anatase titanium(IV) oxide (#141), vanadium on the titanium site, charge 0, spin 1/2, about Cs symmetry, nucleus: V with 6 O at 1.77 to 2.08 Å, part of the defect and with the most spin by HSE06 (remark: not checked against measurements) => quadrupole coupling eQVzz/h of ⁵¹V -6.39 MHz, field-gradient asymmetry η 0.05